{"compound": "otherwise H-covered 3C-SiC(001)-2×1", "system": "reaction Cl* → Cl(g) (desorption of a radical) at a surface Si atom, H on an adjacent Si, 1.52 nm² surface cell", "method": "HSE06-D3(BJ)//r2SCAN+rVV10", "remark": "not checked against measurements", "desorption energy [eV]": 4.63}
{"compound": "otherwise clean (110)-oriented GaSb surface", "system": "reaction Cl* → Cl(g) (desorption of a radical) at a surface Ga atom, with a bare neighbouring Sb atom, 1.58 nm² surface cell", "method": "RPBE//r2SCAN+rVV10", "remark": "not checked against measurements", "desorption energy [eV]": 2.61}